Calculated properties

According to DFT-r2SCAN, Al$_3$PtTa$_2$(10-10) surface [#194] (slab thickness = 8.9 Å) has a surface energy of 2.15 J/m².
According to HISS, HfBa$_2$Se$_4$(1 0 0) surface [#139] (slab thickness = 7.7 Å) (remark: doubtful: it includes the strain energy of another functional's geometry) has a surface energy of 0.48 J/m².
At the DFT-PBEsol level, Cu$_2$Ru$_3$TaTi$_4$(11-20) surface [#160] (slab thickness = 6.5 Å) shows a surface energy of 2.23 J/m².
At the PET-OMat-S (machine-learned potential) level, Sn$_2$AuPd$_8$(0 1 0) surface [#71] (slab thickness = 10.8 Å) shows a surface energy of 1.28 J/m².
According to DFT (LDA), BiRu$_2$Sc(1 1 0) surface [#225] (slab thickness = 4.5 Å) (remark: doubtful: it includes the strain energy of another functional's geometry) has a surface energy of 1.61 J/m².
According to DFT (LDA), Al$_2$In$_3$P$_4$Sb(11-20) surface [#160] (slab thickness = 8.3 Å) (remark: doubtful: it includes the strain energy of another functional's geometry) has a surface energy of 0.74 J/m².
According to vdW-DF2, Cu$_2$Pd$_2$Ba$_3$(0 1 0) surface [#12] (slab thickness = 10.9 Å) (remark: doubtful: it includes the strain energy of another functional's geometry) has a surface energy of 0.61 J/m².
At the DFT-HSE06 level, In$_2$Rb$_2$As$_2$O(0 1 0) surface [#12] (slab thickness = 8.6 Å) shows a surface energy of 0.50 J/m².
At the DFT (LDA) level, Pd$_2$ZrLa(1 1 0) surface [#123] (slab thickness = 9.5 Å) (remark: doubtful: it includes the strain energy of another functional's geometry) shows a surface energy of 1.25 J/m².
At the DFT-HSE06 level, BiIn$_3$Au$_3$Sb$_2$(11-20) surface [#156] (slab thickness = 9.3 Å) (remark: doubtful: it includes the strain energy of another functional's geometry) shows a surface energy of 0.42 J/m².
At the vdW-DF3-opt1 level, the (11-20) surface of Hf4AlC2Se [P-6m2] (8.3 Å film) (remark: doubtful: it includes the strain energy of another functional's geometry) shows a surface energy of 2.40 J/m².
According to DFT-PBEsol, tetragonal AgCsCl$_2$(1 0 0) surface (slab thickness = 5.0 Å) has a surface energy of 0.17 J/m².
According to DFT-HSE06, Ga$_2$Mo$_3$VC$_2$(11-20) surface [#156] (slab thickness = 7.5 Å) (remark: doubtful: it includes the strain energy of another functional's geometry) has a surface energy of 2.53 J/m².
According to DFT-PBEsol, CuBi$_2$O$_4$(1 0 0) surface [#139] (slab thickness = 9.8 Å) has a surface energy of 0.75 J/m².
According to DFT-r2SCAN, SnSi$_3$CGe$_3$(11-20) surface [#160] (slab thickness = 7.6 Å) has a surface energy of 1.28 J/m².
According to r²SCAN+D4, HgRb$_2$O$_2$(1 1 0) surface [#139] (slab thickness = 5.8 Å) has a surface energy of 0.23 J/m².
At the MEAM (force field) level, CoV$_5$(0 1 0) surface [#65] (slab thickness = 18.3 Å) shows a surface energy of 2.59 J/m².
At the TM level, TlCNS(0 1 0) surface [#57] (slab thickness = 6.7 Å) (remark: doubtful: it includes the strain energy of another functional's geometry) shows a surface energy of 0.21 J/m².
According to EAM (force field), Mo$_9$W(1 1 0) surface [#123] (slab thickness = 4.4 Å) has a surface energy of 2.19 J/m².
According to DFT-r2SCAN, the (11-20) surface of Ba2CaAu [R3m] (6.7 Å film) has a surface energy of 0.44 J/m².
According to DFT-r2SCAN, Al$_2$Ga$_2$InSb$_5$(0 1 0) surface [#8] (slab thickness = 6.6 Å) has a surface energy of 0.59 J/m².
At the DFT-r2SCAN level, SnGe$_2$Se$_2$Te(1 0 0) surface [#36] (slab thickness = 8.7 Å) shows a surface energy of 0.10 J/m².
According to DFT-PBEsol, MnCu$_2$SiS$_4$(1 0 0) surface [#121] (slab thickness = 5.3 Å) has a surface energy of 0.53 J/m².
At the DFT-PBEsol level, double perovskite ReInSr$_2$O$_6$(0 1 0) surface (slab thickness = 11.5 Å) shows a surface energy of 1.23 J/m².
According to DFT-r2SCAN, ZnRh$_2$Ba(11-20) surface [#166] (slab thickness = 6.6 Å) has a surface energy of 1.13 J/m².
At the DFT-HSE06 level, CaLi$_2$Ge(1 1 0) surface [#225] (slab thickness = 6.9 Å) (remark: doubtful: it includes the strain energy of another functional's geometry) shows a surface energy of 0.84 J/m².
According to DFT-r2SCAN, MoCS(0 1 0) surface [#36] (slab thickness = 10.1 Å) (remark: doubtful: it includes the strain energy of another functional's geometry) has a surface energy of -0.48 J/m².
According to DFT-r2SCAN, Rh$_2$BaSb(11-20) surface [#166] (slab thickness = 6.7 Å) has a surface energy of 1.00 J/m².
At the DFT-PBEsol level, PbY$_2$Te$_4$(0 0 1) surface [#12] (slab thickness = 20.4 Å) shows a surface energy of 0.65 J/m².
According to DFT-r2SCAN, Sn$_4$Rh$_3$(1 0 0) surface [#12] (slab thickness = 6.3 Å) has a surface energy of 1.54 J/m².
According to DFT-HSE06, ZnMgSr$_2$(1 1 0) surface [#225] (slab thickness = 11.2 Å) (remark: doubtful: it includes the strain energy of another functional's geometry) has a surface energy of 0.50 J/m².
According to DFT-r2SCAN, the (11-20) surface of HfZrCSb [P-3m1] (6.8 Å film) has a surface energy of 1.74 J/m².